At the SevenNet-l3i5 (machine-learned potential) level, orthorhombic barium indium oxide BaIn₄O₇ [Pmmn] shows an energy of formation of -1.71 eV per atom. At the AM05 level, NbCo5 [Cmmm] (spins ferromagnetic) (remark: doubtful: it includes the strain energy of another functional's geometry) shows an energy of formation of -0.08 eV per atom. At the DFT (r2SCAN) level, CaV4O10 [Pmm2] (spins ferromagnetic) shows an energy of formation of -2.73 eV per atom. According to SevenNet-0 (machine-learned potential), alpha-BaZrP2O8 [C2/m] has an energy of formation of -2.87 eV per atom. At the DFT (r2SCAN) level, orthorhombic intermetallic V₂Co₃Ni₃ [Pmmm] (remark: doubtful) shows an energy of formation of -0.13 eV per atom. According to DFT (PBEsol), monoclinic intermetallic Co₃Cu₇ [C2/m] has an energy of formation of 0.17 eV per atom. At the PET-OMAD-S (machine-learned potential) level, orthorhombic intermetallic BaMg₆Li₂Au₂ [Amm2] shows an energy of formation of -0.29 eV per atom. According to SevenNet-l3i5 (machine-learned potential), monoclinic rhodium copper fluoride RhCuF₆ [Cm] (remark: doubtful: it includes the strain energy of another functional's geometry) has an energy of formation of -1.43 eV per atom.